## FeRh<sub>2</sub>In (space group P4/mmm), at a pressure of 9 GPa
vdW-DF2 results
magnetic moment: 1.05 μB per atom

## Ba<sub>3</sub>Fe<sub>2</sub>S<sub>6</sub> (space group I4/mmm)
optB88-vdW results
remark: not the ground state
magnetic moment: 0.79 μB per atom

## Ti<sub>2</sub>CrN (space group R-3m), cell parameters taken from Zr<sub>2</sub>CrN
r²SCAN results
magnetic moment: 1.13 μB per atom

## LiRuAs<sub>2</sub>O<sub>6</sub> (space group R3)
r²SCAN results
remark: not the ground state; doubtful
magnetic moment: 0.30 μB per atom

## cubic spinel MgV<sub>2</sub>O<sub>4</sub>, uniaxial strain ∥ [001]: +1.6%
r²SCAN results
remark: not the ground state
magnetic moment: 0.57 μB per atom

## CrAg<sub>3</sub>Se<sub>4</sub> (space group P-43m)
BLYP results
magnetic moment: 0.15 μB per atom

## TiAuCl<sub>6</sub> (space group P-1)
rVV10 results
magnetic moment: 0.09 μB per atom

## VNiSb (space group F-43m), at a pressure of 2.5 GPa
PBEsol results
magnetic moment: 0.65 μB per atom